r2SCAN+U run on CuPtO4 (space group P21/c, no. 14) finished: mean Bader charge (Cu) = 1.43 e, mean Bader charge (Pt) = 1.88 e, mean Bader charge (O) = -0.83 e
r2SCAN+rVV10 run on K4CrS4 (space group P42/nmc, no. 137) finished: mean Bader charge (K) = 0.81 e, mean Bader charge (Cr) = 1.37 e, mean Bader charge (S) = -1.15 e
r2SCAN meta-GGA run on MgIr2O6 (space group P321, no. 150) finished: mean Bader charge (Mg) = 1.75 e, mean Bader charge (Ir) = 2.05 e, mean Bader charge (O) = -0.98 e
r2SCAN+U+rVV10 run on C12H18Fe3N4O18 (space group P-1, no. 2) finished: mean Bader charge (N) = -1.31 e, mean Bader charge (H) = 0.57 e, mean Bader charge (Fe) = 1.55 e, mean Bader charge (C) = 1.09 e, mean Bader charge (O) = -1.27 e